First-principles data

orthorhombic ZrTi$_3$Si$_4$ [Cmc2$_1$] | PET-OMat-S (machine-learned potential) | shear modulus (Hill average): 89.41 GPa | Young's modulus (Hill average): 221.7 GPa | Poisson's ratio (Hill average): 0.240 | longitudinal speed of sound in a polycrystal: 7.553 km/s | transverse speed of sound in a polycrystal: 4.417 km/s | elastic Debye temperature: 582.1 K
Cu2S [Pn-3m] | PBEsol | hole mass (harmonic mean over directions): 0.441 m_e | elastic constant C11: 79.36 GPa | elastic constant C12: 77.48 GPa | elastic constant C44: -1.21 GPa [experimental value: Cu2S (P21/c): hole mass 1.82 m_e (2.2e+19 carriers per cm³, 300 K, undoped)]
rhombohedral Mg$_2$TiGeO$_6$ [R3], -1.6% strain applied along the [0001] axis | PBEsol | volume: 9.9 Å³ per atom
rhombohedral Au$_3$CuI$_4$ [R-3m] | PET-OMat-S (machine-learned potential) | volume: 26.4 Å³ per atom
HfPtS2Se2 [Pm], +3% shear strain between [010] and [100] | HSE06@PBE | computed band gap: 0.83 eV
monoclinic Al$_2$Zr$_2$O$_7$ [C2/m], at 8 GPa | LDA | hole mass (harmonic mean over directions): 1.571 m_e
rhombohedral Fe$_3$CdSn [R3m], (0001) biaxial strain, ε = -1.5% | PBE | volume: 15.8 Å³ per atom
monoclinic Li$_2$VNiS$_4$ [C2/m] | SevenNet-0 (machine-learned potential) | energy of formation: -0.85 eV per atom
monoclinic ZrGe$_2$SiO$_8$ [C2] | rSCAN (remark: doubtful: it includes the strain energy of another functional's geometry) | energy of formation: -2.42 eV per atom
cubic Ge$_3$As$_4$ [P-43m] | r²SCAN+SOC | shear modulus (Hill average): 35.42 GPa | Young's modulus (Hill average): 87.79 GPa | elastic constant C11: 91.92 GPa | elastic constant C12: 38.24 GPa | elastic constant C44: 42.65 GPa
orthorhombic TiMo$_3$ [Cmmm] | SevenNet-l3i5 (machine-learned potential) | shear modulus (Hill average): 41.25 GPa | Young's modulus (Hill average): 116.4 GPa | Poisson's ratio (Hill average): 0.411 | longitudinal speed of sound in a polycrystal: 5.605 km/s | transverse speed of sound in a polycrystal: 2.177 km/s | elastic Debye temperature: 291.5 K
hexagonal BaGaBO$_3$H$_2$ [P6$_3$/m] | SevenNet-l3i5+D3(BJ) (machine-learned potential) | lowest optical phonon at the zone centre (negative if imaginary): 60.71 cm⁻¹
orthorhombic Sc$_2$TaNbAg$_4$ [Pmm2] | LDA | volume: 17.0 Å³ per atom
tetragonal In$_3$Te$_2$S [I4/mmm] | MACE-MPA-0 (machine-learned potential) | volume: 29.0 Å³ per atom
rhombohedral manganese metagermanate [R-3], lattice parameters set to MnSnO$_3$ values | PBEsol | net moment: 0.00 μB per atom
orthorhombic CaCdZn$_2$O$_4$ [Amm2], (010) biaxial strain, ε = +1.5% | vdW-DF-C09 | volume: 14.7 Å³ per atom